Computed values

Measurements on unstrained GaN (2H, P63mc) find a band gap of 3.44 eV (direct). According to HSE06, wurtzite GaN in P6<sub>3</sub>mc (+6.75% shear deformation between [11-20] and [1-100]) has a calculated minimum direct band gap of 2.967 eV.
At the MS0 level, H<sub>2</sub>RbSi in C2 (under biaxial strain of +1% in the (100) plane) shows a calculated minimum direct band gap of 2.776 eV.
At the LDA level, GeO in P2<sub>1</sub>3 shows a calculated minimum direct band gap of 2.701 eV.
At the LDA level, CsF<sub>6</sub>LiPt in P312 (in the RbLiPtF<sub>6</sub> lattice) shows a calculated minimum direct band gap of 2.667 eV.